Computed values

[r2SCAN+rVV10] orthorhombic nickel germanide (101)/tetragonal molybdenum disilicide (110) interface: work of separation W_sep = 3.59 J m⁻², shortest interatomic distance across the interface = 2.17 Å, contact potential across the interface = 0.55 eV
[r2SCAN+rVV10] CoAl(110) on Sc2O3(110) (bixbyite structure) (remark: this method failed a lab check: a work of adhesion's change between two substrates): work of separation W_sep = 1.23 J m⁻², work of adhesion (capped at twice the metal surface energy) = 1.23 J m⁻², Young contact angle θY = 123 deg
[r2SCAN+rVV10] R-3c Al2O3(0001) on P63/mmc Ru(0001) (remark: this method missed its lab check): film's out-of-plane static permittivity = 11.3
[r2SCAN+rVV10] Ta-terminated tantalum nitride (0001) (tungsten carbide type) with a magnesium(0001) overlayer: interfacial spacing d = 2.54 Å
[r2SCAN+rVV10 with HSE06 band edges] Pt(001) on La2SiO5(−101) (X1 oxyorthosilicate structure): electron injection barrier = 3.63 eV
[DFT-HSE06] tetragonal AlGaAs2(100) [zincblende (110)] covered by cubic aluminum phosphide (110) (remark: not checked against measurements): valence-band edge of AlP above that of AlGaAs2 = -0.95 eV, conduction-band edge of AlP above that of AlGaAs2 = -0.45 eV
[r2SCAN+rVV10] tetragonal titanium trialuminide (101)/trigonal magnesium iodide (0001) interface: shortest interatomic distance across the interface = 3.45 Å, potential step due to the interface dipole = 0.81 eV
[DFT-HSE06] Cu as an interstitial at the interface of SiO2 on Si0.75Ge0.25(001), 1.66×10¹⁴ per cm² (remark: a nearly equal site gives another shift; includes band bending; an idealized interface; this method failed its lab check): dopant-induced potential step at the SiO2/Si0.75Ge0.25 interface (positive when SiO2 bands rise relative to Si0.75Ge0.25) = -0.43 eV
[DFT-HSE06] tetragonal InGaP2(112) [zincblende (110)] covered by tetragonal Ga2AsP(100) [zincblende (110)], coincidence cell 3 (remark: not checked against measurements): valence-band edge of Ga2AsP above that of InGaP2 = 0.16 eV, conduction-band edge of Ga2AsP above that of InGaP2 = 0.13 eV
[DFT-r2SCAN] H as an interstitial at the interface of Pt(001) on GaAs(001), 0.78×10¹⁴ per cm² (remark: an idealized interface; this method failed its lab check on Si and Ge): E_seg (relative to bulk GaAs) = -1.86 eV, energy change on moving the impurity from bulk platinum to the interface = -0.61 eV, change in n-type Schottky barrier height (doped − undoped) = -0.01 eV
[r2SCAN+rVV10] P63/mmc GaS(0001) on P-3m1 CaZn2As2(0001): work of separation W_sep = 0.28 J m⁻², shortest interatomic distance across the interface = 2.96 Å, potential step due to the interface dipole = -0.35 eV
[r2SCAN+rVV10] cubic zirconia(111) (distorted by relaxation)/cubic tantalum nitride (100) interface (remark: it rests on a soft mode; this method missed its lab check): film's out-of-plane static permittivity = 39.9